Task: estimate the HISS result for CaZn4S5 (I-4m2).
Answer: computed E_gap 3.62 eV

Task: estimate the r2SCAN-L result for YPt₃B₂ (P6/mmm).
Answer: density of states N(E) averaged over approximately EF ± 0.2 eV 0.624 states/eV per atom

Q: What does HISS give for Ta₂Ti₃Ir (R-3m)?
A: The density of states N(E) averaged over approximately EF ± 0.2 eV is 0.516 states/eV per atom.

Task: estimate the vdW-DF-cx result for TaV₄ (I4/m).
Answer: density of states N(E) averaged over approximately EF ± 0.4 eV 1.585 states/eV per atom

Task: estimate the r2SCAN meta-GGA result for Ru₂AuAl₃ (P4/mmm).
Answer: volume 14.0 Å3/atom

Task: estimate the HSE06+D3(BJ) result for MoOBr₄ (P1).
Answer: volume 25.4 Å3/atom

Q: What does MACE-MPA-0 (machine-learned potential) give for Mg₂Cu₃Sb (R-3m) (remark: without LO-TO splitting)?
A: The highest optical phonon frequency at Γ is 262 cm⁻¹.

Task: estimate the GAM result for Li₆ZrSn (Amm2).
Answer: computed E_gap 0.00 eV